Simulation summary

monoclinic Li2Al2Se3Te [C2, monoclinic]; r2SCAN+D3(BJ) (remark: doubtful: it includes the strain energy of another functional's geometry); formation energy from the elements: -1.14 eV/atom
cubic tantalum trialuminide [Pm-3m, cubic]; r2SCAN+rVV10; electronic DOS in a window of about ±0.2 eV centered on the Fermi energy: 0.498 states/eV per atom; mean carrier speed at the Fermi energy: 6.067 10⁵ m/s; unscreened plasma energy averaged over polarisation directions: 6.320 eV; orientation-averaged ρλ product: 8.775 10⁻¹⁶ Ω m²